Q: What does r2SCAN+rVV10 give for Ga3Br5 (space group C2/m)?
A: The theoretical density is 3.95 g/cc, the decomposition energy (negative if stable) is 76 meV atom⁻¹ and the E_coh is 2.77 eV per atom.

Q: What does r2SCAN meta-GGA give for Th2TaIr5O2 (space group I4/mmm)?
A: The theoretical density is 15.83 g/cc, the decomposition energy (negative if stable) is 229 meV atom⁻¹, the E_coh is 7.70 eV per atom and the density of states at the Fermi level is 0.38 per eV per atom.

Task: estimate the r2SCAN meta-GGA result for Ga2CuNi3Ta2 (space group Pn-3m).
Answer: theoretical density 11.68 g/cc, decomposition energy (negative if stable) 83 meV atom⁻¹, E_coh 5.20 eV per atom and density of states at the Fermi level 0.37 per eV per atom

Task: estimate the r2SCAN meta-GGA result for calcium zirconium selenide (CaZrSe3) (space group Pnma).
Answer: theoretical density 4.32 g/cc, decomposition energy (negative if stable) 35 meV atom⁻¹ and E_coh 4.91 eV per atom

Q: What does r2SCAN+rVV10 give for IrScBiO6 (space group Pnc2)?
A: The theoretical density is 8.13 g/cc, the decomposition energy (negative if stable) is 66 meV atom⁻¹, the E_coh is 5.25 eV per atom and the density of states at the Fermi level is 0.24 per eV per atom.

Task: estimate the r2SCAN+rVV10 result for Mn3Te2Cl4 (space group Pnnm).
Answer: theoretical density 4.28 g/cc, decomposition energy (negative if stable) 100 meV atom⁻¹ and E_coh 3.44 eV per atom

Task: estimate the r2SCAN meta-GGA result for K2Ca2NClF2 (space group R-3m).
Answer: theoretical density 2.71 g/cc, decomposition energy (negative if stable) 76 meV atom⁻¹ and E_coh 4.06 eV per atom

Task: estimate the r2SCAN+rVV10 result for La2TiAu4O2 (space group I4/mmm).
Answer: theoretical density 11.93 g/cc, decomposition energy (negative if stable) 65 meV atom⁻¹, E_coh 5.55 eV per atom and density of states at the Fermi level 0.44 per eV per atom

Task: estimate the r2SCAN meta-GGA result for Cu3YO3 (space group P4/nmm).
Answer: theoretical density 6.30 g/cc, decomposition energy (negative if stable) 209 meV atom⁻¹, E_coh 4.98 eV per atom and density of states at the Fermi level 0.28 per eV per atom

Task: estimate the r2SCAN meta-GGA result for VTa2N4 (space group I-4m2).
Answer: theoretical density 10.98 g/cc, E_coh 6.85 eV per atom and density of states at the Fermi level 0.319 per eV per atom

Q: What does r2SCAN+U give for Mg2Ba3O5 (space group Cmc21) (nonmagnetic calculation)?
A: The theoretical density is 5.03 g/cc.

Q: What does r2SCAN meta-GGA give for ReHfBa2N5 (space group Imma)?
A: The theoretical density is 7.75 g/cc, the decomposition energy (negative if stable) is -72 meV atom⁻¹ and the E_coh is 5.84 eV per atom.